DFT results

According to RPBE//rev-vdW-DF2, CH2NH adsorbed on the Al/Cu-terminated (101) surface of θ-CuAl2 (remark: the same calculation in rev-vdW-DF2 missed its lab check) has an adsorbate binding energy (negative = attractive) of -0.96 eV and a reaction energy to form it from the gases CH4, NH3 and H2 of 1.50 eV. At the collision-limit rate theory on PBE0-D3(BJ)//ωB97X-D3(BJ) level, the gas-phase protolysis GaF3 + H2O2 → Ga(OOH)F2 + HF (remark: the same calculation in ωB97M-V missed its lab check on rates; no saddle was found, and the real rate may be far lower) shows a common logarithm of an upper bound on the second-order rate coefficient in cm³ molecule⁻¹ s⁻¹ at 100 °C in the infinite-pressure limit of -13.5, a common logarithm of an upper bound on the second-order rate coefficient in cm³ molecule⁻¹ s⁻¹ at 200 °C in the infinite-pressure limit of -12.6, a common logarithm of an upper bound on the second-order rate coefficient in cm³ molecule⁻¹ s⁻¹ at 300 °C in the infinite-pressure limit of -12.0 and a common logarithm of an upper bound on the second-order rate coefficient in cm³ molecule⁻¹ s⁻¹ at 400 °C in the infinite-pressure limit of -11.6. According to HSE06 at r²SCAN's lattice, the Al(Ga)-Be(Ga) associate in wurtzite GaN (charge 0, Cs symmetry, local vibrational mode: the 3rd highest of 8, in a phonon gap) (remark: its lab check passed, but had no case like this) has a harmonic vibrational frequency of 453 cm⁻¹. According to rev-vdW-DF2, the Mo(HI)NI adsorbate on the mixed molybdenum/nitrogen termination of beta-Mo2N(001) (remark: some starts fell apart, so it may be short-lived) has a Mo–N bond length in the adsorbate of 2.01 Å. At the r²SCAN+rVV10 level, one Ar atom in non-crystalline Y2O3 (at one cell's bottleneck, centred 1.89 Å from the nearest atom of the undisturbed glass, closest contact Ar to O 2.43 Å) (remark: a learned potential made the glass; bonds of the glass change; the gas only turns or shifts at the saddle; the barrier is only a lower bound for its path; a lower path may be missing) shows a site-to-site jump distance across the barrier of 0.5 Å, a maximum net displacement of a glass atom in the jump over the barrier of 0.9 Å, a saddle-point energy of that single hop relative to its higher-energy endpoint (lower-precision settings) of 0.34 eV and a single-hop migration barrier from the deeper site (coarser settings) of 0.72 eV. At the RPBE//rev-vdW-DF2 level, the reaction Rh(cyclo[CCH2CH2CHCHCH2CH2CH])(Cp)* → Rh(Cp)* + cyclo[CCH2CH2CHCHCH2CH2CH]* on Rh(100) (remark: this method puts whole depositions too far uphill; an adsorbate's ring lies on the surface, and has nearly left its metal) shows a reaction energy at infinite separation of the adsorbed species of -0.45 eV. At the r²SCAN+rVV10 level, a C atom (bonded to 2 H and O, and to Si of the surface) of intact adsorbed HCHO on bare NiSi(010), in the setting Pnma, whose b is the shortest axis (coverage 0.89 per nm²) (remark: the thin slab distorts; the surface is metastable, as it has a lower form) shows a shortest C–H bond of 1.09 Å, a C-H bond length (max) of 1.10 Å, an interatomic distance between bonded C and O atoms of 1.44 Å, a carbon–silicon bond distance to the surface of 1.95 Å and a perpendicular height above the outermost heavy atom of the adsorbate-free substrate of 1.7 Å. At the optB86b-vdW level, bilayer of CdI2-type ZnBr2 on HfSe2 in parallel AbC AbC stacking (sites lettered from the bottom) (sites lettered from the bottom, anions in capitals, strained to a common lattice) (remark: not checked against measurements) shows an electrostatic potential offset between vacuum plateaus (top minus bottom) of 97.5 mV, an interlayer C-mode frequency (rigid-layer approximation) of 14.5 cm⁻¹ and an interlayer breathing mode frequency in the rigid-layer approximation of 28.2 cm⁻¹. At the r²SCAN level, (Li, Hf)-codoped AlN in the rocksalt structure (2.08% and 4.17% of cation sites, respectively) (stress-free, one quasi-random Al45Hf2LiN48 cell) (remark: not checked against measurements) shows a unit-cell parameter a of 4.075 Å. According to ωB97X-D3(BJ), the gas-phase ligand exchange W((CH3)3CN)2(N(CH3)2)2 + BH3 → WH((CH3)3CN)2(N(CH3)2) + BH2N(CH3)2 has a newly formed W–H bond distance in product 1 of 1.73 Å, a Mayer bond order between the newly bonded W and H atoms in the first product of 0.99, a Hirshfeld atomic charge of tungsten in product 1 of 0.55 e, a B-N bond length in the second product (bond formed by the reaction) of 1.39 Å, a B-N Mayer BO (bond formed, product 2) of 1.45 and a partial atomic charge of boron in the second product (Hirshfeld method) of 0.10 e. At the r²SCAN+rVV10 level, a gain peak (mostly the O-H stretch of hydrogen-bonded OH bonded to Ga and In) in the infrared difference spectrum (after less before, reacting groups only, field normal to the surface, 20 cm-1 line width) of the step O-H* + O-SiH2(NEt2)* → (O)2SiH2* + HNEt2 (earlier: SiH2(NEt2)2 binds at O-H and loses NEt2 as HNEt2) on a-InGaZnO4 terminated by OH at an areal density of 6.9 nm⁻² (1.2 nm² cell) (remark: not checked against measurements; one small patch, and a learned potential made the glass; the product may have lower forms) shows an IR intensity gain per cell, expressed as a single line of equal peak height of 11 km/mol. At the HSE level, the Mg(Si)-N(C) associate in 4H-SiC (4H polytype, charge 0, spin 1/2, on the hexagonal site of C and the quasi-cubic site of Si, about C1 symmetry, nucleus: Mg with 3 C at 2.06 to 2.18 Å and 1 N at 2.07 Å, part of the defect, 2.18 Å from the atom with the most spin) shows a CQ(²⁵Mg) of 13.4 MHz, a quadrupolar asymmetry parameter ηQ of 0.83, a net spin within the atom's Voronoi cell of 0.053 electrons, a site-projected net spin of s character (PAW sphere) of -0.002 electrons, a net p-electron spin within the atom's projector augmented-wave sphere of 0.016 electrons and a d-projected spin magnetization within the atom's PAW sphere of 0.006 electrons. According to r²SCAN+rVV10, the ligand transfer O* + COCl2 → O-COCl* + Cl*, which hands Cl to a top Si atom (originally bonded to 4 O) on amorphous SiO2 bearing 1.4 free OH groups per nm² (1.45 nm² cell) (remark: one patch of a glass that a learned potential made; the site is in a strained three-membered ring; the surface is metastable, as it has a lower form) has a ΔZPE of activation from the adsorbed state of -0.03 eV, a ZPVE correction to the saddle-point energy relative to isolated reactants of 0.01 eV, a zero-point energy correction to the pre-reaction adsorption energy of 0.04 eV and a zero-point contribution to the reaction energy, referenced to the separated reactants and taken to the product of 0.05 eV. According to PBE0-D3(BJ)/SMD//B3LYP-D4, the aqueous oxidation of the Si-Sb bond of SiH2(OH)-SbH2 (a cluster model of antimony-doped silicon) by peracetic acid (3 further explicit waters, etchant at 1 mol/L, multistep oxidation) (remark: this method missed its lab check) has a Gibbs free energy of the intermediate (adduct) relative to the separated reactants at 25 °C of 74.2 kJ/mol and a ΔG_TS2 relative to the separated reactants, concerted Sb-O formation, Si-Sb and O-O scission and 2 H transfers, 25 °C of 73.8 kJ/mol. According to transition-state theory on ωB97M-V//r²SCAN+rVV10, the reaction AsH2C(CH3)3(g) + Cl* → AsHC(CH3)3* + HCl(g) (exchange with a surface group; the molecule's H atom bonds to the surface group's Cl atom, and the rest of the molecule stays on the surface) at a surface In atom on otherwise clean InP(111)A 2×2 surface (a neighbouring P bears H, 1.80 nm² cell) (remark: not checked against measurements; the products lie above the transition state) has a log10 of the rate coefficient in s⁻¹ for crossing the barrier out of the adsorbed state at 400 °C of 1.3, a log10 of the rate coefficient in s⁻¹ for crossing the barrier out of the adsorbed state at 550 °C of 3.4 and a log10 of the rate coefficient in s⁻¹ for crossing the barrier out of the adsorbed state at 700 °C of 4.9. According to optB88-vdW//rev-vdW-DF2, CHOH on EtCp-precovered Mo(110) (2.3 EtCp/nm²) (1.75 nm² cell) (remark: the same calculation in rev-vdW-DF2 missed its lab check on clean surfaces; an adsorbed state may be short-lived; the clean surface's cell may differ in width) has a change in adsorption energy relative to the clean surface (positive = weaker binding) of 0.22 eV. According to r²SCAN ΔSCF, an O atom (bonded to 1 Ti at 1.99 Å and 2 Hf at 2.00 to 2.21 Å; 3.2 Å from the defect's centre; 1.9 Å into the monoclinic HfO2(001) from the electrode's outer plane) at C on O's site (1.5 Å outside the electrode's outer plane) in a stack of metal-insulator-metal stack (monoclinic HfO2(001), Ti3AlC(001) electrodes) (remark: atoms' shifts narrowly missed their lab check; one small model of the interface; atoms move off their sites; the stack's own moments are left out; the oxide's binding energies are probably too high) has a Fermi-level-referenced O 1s binding energy (calibrated with one measured line) of 530.63 eV. According to r²SCAN with semicore states, an O atom (bonded to 3 In and 1 Zn at 2.10 to 2.24 Å) in amorphous indium-zinc oxide (1:1 In:Zn) (defect-free, quenched sample 6) (remark: such values missed their lab check; a learned potential made the glass) has a NQCC C_Q for ¹⁷O of 2.66 MHz. At the LAK on r²SCAN geometries level, an O atom (bonded to 2 In and 2 Zn; 2.89 Å from the defect) at an O vacancy holding two H (charge +2; as one H on metal and a hydroxyl; the missing O was bonded to 2 In and 2 Zn; nearest metals Zn at 1.8 Å, In at 2.4 Å, In at 2.4 Å, Zn at 2.8 Å and Zn at 3.6 Å) in amorphous In-Zn oxide (In:Zn = 1:5) (remark: such values missed their lab check; a learned potential made the glass) shows a NQCC C_Q for ¹⁷O of 2.22 MHz. According to PBEsol on r²SCAN geometries, Bi interstitial in a-Ta40W35Si25 (relaxed from the largest voids, mean over sites) (remark: the same calculation in r2SCAN missed its lab check; a learned potential made the glass; other atoms move most in some hops; the glass settled further at some sites; some hops don't start from their lowest state; single hops understate the barrier to diffusion) has an Em of the easiest single hop of 1.44 eV and a saddle-point solution energy of the lowest-barrier hop vs. bulk Bi of 4.52 eV. According to harmonic transition-state theory on RPBE//rev-vdW-DF2, the TiSi(210) surface reaction Si2H6* → SiH3SiH2* + H* (Si-terminated slab, cell edges b < c < a) (remark: the barrier may be far too high, as the path may not begin at the reactant's lowest pose; no saddle, as the path falls straight to the products) has a log10 γ at 300 °C, γ = reaction probability per gas-surface collision of -1.0. According to r²SCAN, ML NbOCl2 (structure type: NbOI2) (at -2% strain along the metal-oxygen chain axis with the other axis held, uniform polarization reversal at fixed lattice) (remark: not checked against measurements) has a polarisation switching barrier of 0.70 meV per 8-atom cell. According to r²SCAN+rVV10, a bilayer of MoSiGeN4 (N-Si-N-Mo-N-Ge-N from the bottom) on MoSiGeN4 (N-Ge-N-Mo-N-Si-N from the bottom) in AbBcBbA BaAcAaB stacking (sites lettered from the bottom, anions in capitals) (remark: not checked against measurements) has an interlayer gap Δz between the interfacial atomic planes of 2.864 Å, an interlayer C-mode frequency (rigid-layer approximation) of 24.9 cm⁻¹ and an interlayer breathing mode frequency in the rigid-layer approximation of 33.2 cm⁻¹. According to GGA-PBEsol, Ti diffusion along the Σ5 (210)[001] symmetric tilt grain boundary in fcc Cu (remark: the same calculation in r2SCAN missed its lab check; may depend on the cell's width) has a change in diffusion activation energy from bulk to boundary (direction of lowest activation energy) of -0.96 eV and an activation energy in the easiest direction minus the bulk value, plus the segregation energy of -1.35 eV.